{"formula": "TiTaN2", "sg": "I41/amd", "case": "Mn diffusion by exchange with a vacancy, ordered compound, not a random alloy, X_N–V_N pair (X = migrating atom)", "xc": "r2SCAN", "QTAIM (Bader) net atomic charge of Mn at the saddle point [e]": -0.70, "magnetic moment of Mn at the transition state [μ_B]": 0, "relaxation volume at the saddle point [Å^3]": 12.8, "shortest Mn-N interatomic distance at the saddle point [angstrom]": 1.88, "shortest Mn-Ti interatomic distance at the saddle point [angstrom]": 2.15, "shortest Mn-Ta interatomic distance at the saddle point [angstrom]": 2.31}
{"formula": "TiSi2", "sg": "P6222", "case": "C40-type, sheared along [-12-10] on the (0001) plane, remaining stresses relaxed to zero", "xc": "r2SCAN", "remark": "this method missed its lab check; in r2SCAN an instability sets in before the peak", "ideal shear strength (first maximum of the true stress) [GPa]": 17.5, "theoretical shear strength normalised by the shear modulus": 0.174}
{"formula": "bare (111)-oriented rhodium surface", "case": "ordered monolayer of the thiol C11H25NS (R-SH → RS* + ½ H2, R = 11-aminoundecyl), 4.02 molecules/nm², 1 per cell", "xc": "optB88-vdW on rev-vdW-DF2 geometries", "remark": "not checked against measurements; noisy by about 0.05 eV", "surface work function prior to functionalisation [eV]": 5.46}
{"formula": "Co substituting for Ni at the Σ5 (210)[001] symmetric tilt grain boundary in fluorite NiSi2", "case": "substituting for Ni 1.6 Å from the boundary plane, one solute atom per 1.30 nm²", "xc": "r2SCAN", "remark": "not checked against measurements", "segregation energy from substitutional solution in the NiSi2 bulk (negative when the solute is bound) [eV]": 0.39}
{"formula": "amorphous In-Ga-Zn-O (In:Ga:Zn = 3:1:1)", "case": "metal with a share of the trapped electrons at an O vacancy holding one H (charge -1; with two electrons trapped on metals)", "xc": "r2SCAN ΔSCF", "remark": "not checked against measurements; a learned potential made the glass; without the cell's charged background, about 0.2 eV higher per unit of positive charge; most sites may ionize in a larger cell; some sites include a lasting rearrangement of the glass; most sites are probably less stable than at charge +1", "site-averaged In 3d CLS (33 In sites, site BE minus mean In BE in the defect-free film) [eV]": -0.42, "lower end of the range of In 3d binding-energy shifts ΔE_b at 33 In sites (zero at the In mean of the film without defects) [eV]": -0.98, "highest In 3d core-level shift among 33 In sites, relative to the mean In 3d binding energy of the defect-free film [eV]": -0.07, "average In 3d binding energy shift of the 7 In atoms coordinated by 3 O, with respect to the In average in the defect-free film [eV]": -0.62, "average In 3d binding energy shift of the 21 In atoms coordinated by 4 O, with respect to the In average in the defect-free film [eV]": -0.39, "average In 3d binding energy shift of the 3 In atoms coordinated by 5 O, with respect to the In average in the defect-free film [eV]": -0.33}
{"formula": "AlN", "sg": "P63mc", "case": "(0001) intrinsic stacking fault of type I2 with an H interstitial, charge state +1", "xc": "PBEsol on r2SCAN geometries", "remark": "not checked against measurements", "minimum segregation energy over sites in the planar fault, for the side of the polar fault on which the defect has the lower energy, negative if bound to the fault [eV]": -0.067, "segregation energy (on the site near the fault that is lowest in r2SCAN, but not in this method, negative if bound, from the side of the polar fault on which the guest's energy is lower) [eV]": -0.019}
{"formula": "SiC", "sg": "P63mc", "case": "In_Si at a 90° Si-core Shockley partial on the (0001) basal plane, 4H polytype, Burgers vector 1/3⟨1-100⟩, line along ⟨11-20⟩, glide plane (0001), core structure: glide set, with the double-period reconstruction, one defect per 12.3 Å of line", "xc": "r2SCAN", "nearest-neighbor distance of In at the dislocation core, charge state -1 [angstrom]": 2.16, "Löwdin charge on In at the dislocation core in charge state -1 [e]": 0.69, "distance of the lowest-energy site from the dislocation core centre, charge state -1 [angstrom]": 2.0, "ΔV/V (Voronoi) of its most favorable site in the clean core (q = -1) [%]": 8.1}
{"formula": "monoclinic ZrO2", "case": "Ge–Nb defect pair (GeZr–NbZr), charge -1, atom: O with 1 Nb at 1.95 Å and 2 Zr at 2.16 to 2.25 Å, 1.9 Å from the defect", "xc": "PBEsol ΔSCF on r2SCAN geometries", "remark": "such values missed their lab check", "O 1s BE shift referenced to the same crystallographic site in the pristine host [eV]": -0.19, "O 1s binding energy minus its site-averaged value in the defect-free lattice [eV]": 0.04}